Formula  Symmetry  System  Functional  Remark  Result
monoclinic Zn₂InGaP₂O₂  Pm  1/1 SL  DFT (LDA)  doubtful: it includes the strain energy of another functional's geometry  formation energy -0.82 eV/atom
triclinic SiGeSe₂S₂  P1  1/1 SL  MS-PBEl  -  electron effective mass m* 1.23 m_e
tetragonal TiFe₂Al  P4/mmm  -  PET-OMat-S (machine-learned potential)  -  formation energy -0.40 eV/atom
GaTeSiAs  -  sheet, 2L, parallel orientation, Te eclipsing Te  rev-vdW-DF2  -  computed Eg (direct) 0.750 eV
tetragonal BaCaAg₄Ge₄  P4/mmm  1/1 SL  WC  -  density of states within about 0.4 eV of the Fermi energy 0.350 states/eV per atom
K2Na2PoTe  P4/nmm  2 + 2 superlattice  DFT-r2SCAN  -  formation energy -1.14 eV/atom
cubic MgNbCo₂  Fm-3m  -  DFT-PBEsol  -  a 5.967 Å; ρ_calc 7.349 g cm⁻³; mean NN distance 2.584 Å; average distance from Co to its 8 nearest neighbors 2.584 Å
Zr3Ta3Al2  R32  -  MACE-MPA-0 (machine-learned potential)  -  average volume per atom 18.9 A^3/atom